Eu2SeS in P4/mmm by MACE-MPA-0 (machine-learned potential) => energy of mixing ΔE_mix (reference states: EuS and EuSe, both in space group Fm3̄m) 25.70 meV/atom